DFT results

low-cristobalite SiO2(101) (single-silanol coverage: 4.9 nm⁻²), band of the rock of CH2 bonded to C and N (mixed with the rock of CH3 bonded to C; the lower in wavenumber of 2 such; 2 modes per cell) at the reacting site after the step O-SiMe3* + SiH2(NEt2)2 → O-SiH2(NEt2)* + SiMe3(NEt2) (earlier: SiMe3(NMe2) binds at O-H and loses NMe2 as HNMe2), 1.6 nm² surface cell by rev-vdW-DF2 (remark: not checked against measurements; the product may have lower forms) → out-of-plane IR intensity per cell 4.0 km/mol
clean Si(001)-2×1, band of the antisymmetric Ge-H stretch of GeH2 bonded to two Ge (mixed with the antisymmetric Ge-H stretch of GeH2 bonded to Ge; one mode per cell) at the reacting site after the step Ge2H6(g) → Ge2H5* + H* (at the two atoms of one dimer (bare Si and bare Ge)), 2.4 nm² cell by DFT-PBEsol (remark: not checked against measurements; the product may have lower forms) → out-of-plane IR intensity per cell 21 km/mol
NH2/NH-terminated β-Si3N4(0001) (6.0 NH2 nm⁻², 6.0 NH nm⁻²), band of the scissor of NH2 bonded to Si (mixed with the scissor of NH2 bonded to Hf; the lower in wavenumber of 2 such; one mode per cell) at the reacting site before the step N-HfCl(NH2)2* + NH3 → N-Hf(NH2)3* + HCl (earlier: HfCl4 binds at N-H and loses Cl as HCl, then NH3 replaces the grafted group's Cl with NH2, releasing HCl (twice)), 1.5 nm² surface cell by DFT-PBEsol (remark: not checked against measurements) → out-of-plane IR intensity per cell 20 km/mol